{"formula": "Ca1 Cr4 Mn1 Se8", "sg": "#216", "xc": "HISS", "net magnetic moment μ [μB per atom]": 1.2}
{"formula": "Au2 Ba1 Se4 Si1", "sg": "#23", "xc": "TM", "average electron effective mass [m₀]": 0.28}
{"formula": "LuTiGe4", "sg": "Amm2", "xc": "r²SCAN", "electronic density of states near the Fermi level (within about 0.2 eV) [states/eV per atom]": 0.327}
{"formula": "Hf4 Mg3 Zr2", "sg": "#2", "xc": "PET-OMAD-S (machine-learned potential)", "polycrystalline shear wave velocity [km/s]": 1.944, "elastic Debye temperature θ_D [K]": 230.0}
{"formula": "Ag1 Au1 Cu1 Sb1 Te4", "sg": "#16", "case": "constrained to the AgAuCuVTe4 lattice", "xc": "r²SCAN", "calculated energy gap [eV]": 0.0}
{"formula": "Sr2CuO3", "sg": "Immm", "case": "-1% biaxial strain in the (010) plane", "xc": "DFT-LDA", "electronic density of states near the Fermi level (within about 0.2 eV) [states/eV per atom]": 0.111, "elastic strain energy [meV/atom]": 2.030, "⟨σ_∥⟩ (tension positive) [GPa]": -2.463}
{"formula": "orthorhombic ZnSiN2", "case": "+0.5% isotropic strain within the (001) plane", "xc": "r²SCAN", "atomic volume [Å^3/atom]": 10}
{"formula": "Au4 Pt1", "sg": "#87", "xc": "MS-B86bl", "atomic volume [Å^3/atom]": 17}